Computed values

P in the Σ7 (0001) twist grain boundary of HCP Ru, solute coverage of one atom per 1.33 nm² | r2SCAN meta-GGA (remark: this method missed its lab check) | segregation energy from a substitutional site in bulk Ru (negative if bound) (most stable site) -1.13 eV